Simulation summary

At the TASK level, N_O with added H near the a-SiO₂/a-InGaZnO₄ interface (3.0 Å deep in a-InGaZnO₄, measured from interface 1) (remark: one site in one model; shallow levels aren't counted; the passivant doesn't stay bonded at the defect; includes a wider rearrangement of the stack; a more oxidized form may be more stable) shows a stable charge with the Fermi level at the VBM of amorphous InGaZnO4 of 6 e and a stable charge with the Fermi level at the CBM of amorphous InGaZnO4 of 0.00 e.